{"formula": "RbHS", "sg": "P21/m", "case": "(010) surface, 20.2 Å film", "xc": "DFT-HSE06", "calculated minimum direct energy gap [eV]": 3.953}